Mg3Zn3S4Se2 (R3) (2 + 2 superlattice) was studied in PBEsol, where its volume equals 22 Å³ per atom. In4Al2PNSb4 (P-4m2) (2 + 2 superlattice) was studied in LDA, where its volume equals 27 Å³ per atom.